compound & case & functional & mean bond length from Ti to the ligand's O on N [Å] & mean bond length from Ti to water [Å] & number of hydrogen bonds donated to the outer waters & number of hydrogen bonds accepted from the outer waters \\
\hline
aqueous [Ti(NH2OH)(H2O)5]³⁺ & octahedral, doublet, ligand bound by 1 O on N, protonated at amine N; ligand, in any protonation state: hydroxylamine & B3LYP-D4/C-PCM with 12 explicit outer waters & 1.974 & 2.077 & 10 & 2 \\